Calculated properties

monoclinic Ba4Sr3MgGe4 in Pm
functional: PET-OMat-S (machine-learned potential)
volume: 35.1 Å³/atom

rhombohedral LaY3Zn3Ga in R-3m, R-3m ordered phase, 25% dissimilar pairs
functional: PBEsol
volume: 22.7 Å³/atom